First-principles data

[BEEF-vdW] TlAgSe in P4/nmm: elastic constant C13 = 19.48 GPa, elastic constant C33 = 24.07 GPa, elastic constant C44 = 1.21 GPa, Poisson's ratio (Hill average) = 0.407
[r2SCAN] BaSr3S4 in P4/mmm: elastic constant C13 = 18.42 GPa, elastic constant C33 = 112.8 GPa, elastic constant C44 = 24.59 GPa, Poisson's ratio (Hill average) = 0.236, longitudinal speed of sound in a polycrystal = 4.951 km/s, transverse speed of sound in a polycrystal = 2.910 km/s
[HSE12s+SOC] LuTaN2O in P4mm, at 10 GPa: elastic constant C13 = 147.0 GPa, elastic constant C33 = 216.5 GPa, elastic constant C44 = 18.53 GPa, Poisson's ratio (Hill average) = 0.376
[r2SCAN+D3(BJ)] AlInS₆Si₂ in #149: elastic constant C13 = 6.93 GPa, elastic constant C33 = 34.62 GPa, elastic constant C44 = 5.76 GPa, Poisson's ratio (Hill average) = 0.266
[HSE06+D3(BJ)] Ca₆Cl₆O₂S in #162: elastic constant C13 = 15.56 GPa, elastic constant C33 = 40.34 GPa, elastic constant C44 = 10.48 GPa, Poisson's ratio (Hill average) = 0.284
[r2SCAN] CrCu₂Pd₅ in #139 (remark: not the ground state): elastic constant C13 = 154.2 GPa, elastic constant C33 = 192.4 GPa, elastic constant C44 = 88.40 GPa, largest spin moment on one atom = 3.383 μB, Poisson's ratio (Hill average) = 0.354, longitudinal speed of sound in a polycrystal = 4.782 km/s
[HSE06] Hf₂PtW in #123: elastic constant C13 = 125.1 GPa, elastic constant C33 = 299.9 GPa, elastic constant C44 = 71.74 GPa, Poisson's ratio (Hill average) = 0.331, longitudinal speed of sound in a polycrystal = 4.116 km/s, transverse speed of sound in a polycrystal = 2.068 km/s
[HSEsol] AsMnSr in #129, at p = 4.5 GPa (remark: doubtful: it relaxed to a cell whose proportions differ from the given one's by over 8%): elastic constant C13 = 35.73 GPa, elastic constant C33 = 94.94 GPa, elastic constant C44 = 36.13 GPa, largest spin moment on one atom = 4.191 μB, Poisson's ratio (Hill average) = 0.228, longitudinal speed of sound in a polycrystal = 4.686 km/s